DFT results

According to transition-state theory on RPBE with PBEsol's prefactor, a single Rh adatom at an A step (with a square microfacet), with Si in every second site of its edge, of Rh(111) (remark: the same calculation in r2SCAN+rVV10 missed its lab check on barriers; the adatom is metastable, as it's lower once it enters or rearranges the surface; the added element's arrangement is assumed; only a scale, as the barrier is under 3 kT) has a rate per path of hopping on the terrace (250 °C) of 1.3e+11 s⁻¹ and a rate per path of hopping on the terrace (400 °C) of 2.4e+11 s⁻¹.
According to transition-state theory on RPBE with r²SCAN+rVV10's prefactor, Cu/Cu(111), single adatom at an A-type step with alternating Cu and Bi edge atoms (remark: the same calculation in r2SCAN+rVV10 missed its lab check on barriers; the adatom is metastable, as it's lower once it enters or rearranges the surface; the added element's arrangement is assumed; only a scale, as the barrier is under 3 kT) has a rate per path of hopping on the terrace (25 °C) of 1.3e+11 s⁻¹, a rate per path of hopping on the terrace (100 °C) of 2.3e+11 s⁻¹, a rate per path of hopping on the terrace (250 °C) of 4.2e+11 s⁻¹ and a rate per path of hopping on the terrace (400 °C) of 5.9e+11 s⁻¹.